Calculated properties

tetragonal indium scandium aluminum nitride (InSc<sub>2</sub>AlN<sub>4</sub>) [P-4m2, no. 115] by r2SCAN => cell volume per atom 14 A^3/atom
tetragonal strontium titanium niobium oxide (Sr<sub>2</sub>TiNbO<sub>6</sub>) [P4/mmm, no. 123], (001) plane strained biaxially by +0.5% by PBEsol => cell volume per atom 13 A^3/atom
rhombohedral ordered CdS<sub>0.5</sub>Se<sub>0.5</sub> [R3m, no. 160] by LDA => cell volume per atom 26 A^3/atom
VTaCSi [R3m] by MACE-MPA-0 (machine-learned potential) => cell volume per atom 13 A^3/atom